Computed values

RPBE run on Mn transport along the Σ11 (113)/[1-10] symmetric tilt grain boundary in face-centred cubic Cu (remark: the same calculation in r2SCAN missed its lab check) finished: Em of the substitutional Mn–Cu vacancy pair along [1-10] = 0.43 eV, Em of the substitutional Mn–Cu vacancy pair along [33-2] = 0.83 eV
DFT (PBEsol) run on Mn diffusing along the Cu(111)/TiN(111) CSL interface (Ti termination), 4:3 lattice match, 30° rotation, strains of -2.4% and -2.4% in TiN (remark: the same calculation in r2SCAN missed its lab check; an idealized interface) finished: Em of the substitutional Mn–Cu vacancy pair along [-101] = 0.68 eV, Em of the substitutional Mn–Cu vacancy pair along [1-21] = 0.68 eV